1. bare Si(001)-(2×1) surface, biaxial strain +1.5%, reaction C (adatom) + Si (top layer) → C (top layer) + Si (adatom) (incorporation of an adatom), 2.44 nm² supercell: r2SCAN+rVV10 (remark: not checked against measurements; a bare dimer is flat rather than buckled in some state; on this stretched face a flat dimer may be lower) incorporation energy, with negative values meaning that incorporation is favored -0.84 eV
2. 2×1-reconstructed clean Ge(001), reaction Se (adatom) + Ge (top layer) → Se (top layer) + Ge (adatom) (incorporation of an adatom), 2.56 nm² supercell: r2SCAN+rVV10 (remark: not checked against measurements) incorporation energy, with negative values meaning that incorporation is favored 0.00 eV
3. 2×1-reconstructed clean Si(001), reaction Al (adatom) + Si (top layer) → Al (top layer) + Si (adatom) (incorporation of an adatom), 2.36 nm² supercell: RPBE//r2SCAN+rVV10 (remark: not checked against measurements) incorporation energy, with negative values meaning that incorporation is favored 0.01 eV